Simulation summary

Within r2SCAN+rVV10, KPaO3 [Pnma] is found to have a magnetic moment per atom of 0.0 μB per atom. Within r²SCAN, Sr2(PF6)2ClF [C2] is found to have a magnetic moment per atom of 0.0 μB per atom. Within r2SCAN+rVV10, InGeF6 [R-3] is found to have a magnetic moment per atom of 0.0 μB per atom. ordered BiBr0.5Cl2.5 [C2] was studied in r2SCAN+rVV10, where its magnetic moment per atom equals 0.0 μB per atom.